{"compound": "adsorbed cyclo-CH(O)CH2CH2CHCHCH on the (110) surface of molybdenum", "method": "rev-vdW-DF2", "nearest surface Mo distance from adsorbate O [Å]": 2.10, "nearest surface Mo distance from adsorbate C [Å]": 2.16, "oxygen–carbon bond length in the adsorbate [Å]": 1.45, "longest C–C bond in the adsorbed species [Å]": 1.55}